[HISS] MgLu2TiO6 (space group R-3, rhombohedral), (11-20) surface, 10.9 Å thick film: calculated E_g (direct) = 5.800 eV
[LDA] RbBS3 (space group P21/c, monoclinic), (001) surface, 11.2 Å thick film: calculated E_g (direct) = 2.050 eV
[HSE] Cs2SbOF5 (space group I4mm, tetragonal), (100) surface, 12.6 Å thick film: calculated E_g (direct) = 5.046 eV
[HSE] Rb2Hg2SnI4 (space group I4/mmm, tetragonal): calculated E_g (direct) = 1.215 eV
[HISS] Sb6Se4Te5 (space group C2/m): calculated E_g (direct) = 0.268 eV
[HSE] CdZn2S3 (space group R3m), (11-20) surface, 7.8 Å film: calculated E_g (direct) = 3.282 eV
[HSE12] Rb2BaSn2Se4 (space group C2/m, monoclinic), (010) surface, 8.5 Å thick film: calculated E_g (direct) = 2.128 eV
[HSE] Na4InBr5 (space group I4/m, tetragonal): calculated E_g (direct) = 3.382 eV
[HSE] NbSe4 (space group P4/mcc, tetragonal), (100) surface, 5.9 Å thick film (remark: doubtful): calculated E_g (direct) = 0.697 eV
[HSE06@PBE] ordered In0.5Ga0.5S (space group P63mc, hexagonal), free-standing 2D crystal, 3-layer slab: calculated E_g (direct) = 1.956 eV
[HSE] GeSi5 (space group P2/c, monoclinic): calculated E_g (direct) = 1.077 eV
[LDA] KRhSe2 (space group P-3m1, trigonal), (10-10) surface, 16.5 Å thick film: calculated E_g (direct) = 0.415 eV